I6InNa2Sb (space group R3) by r²SCAN+D3(BJ) → formation energy -1.04 eV per atom
ordered CsLiTe0.75Se0.25 (space group I4mm) by PBEsol → formation energy -1.11 eV per atom
Li3TaS4 (space group P-43m) by PBEsol → formation energy -1.15 eV per atom
barium ruthenium iron oxide BaRuFeO6 (space group P312) by LDA (remark: doubtful) → formation energy -2.02 eV per atom